Computed values

At the r²SCAN+rVV10 level, isopropanol adsorbed on amorphous Al2O3 with 7.2 OH per nm² (1.11 nm² cell) (remark: one patch of a glass that a learned potential made; the slab has a lower form) shows a shortest oxygen–aluminum distance, from the molecule to the surface of 1.97 Å and a Bader charge of the adsorbate of 0.00 e.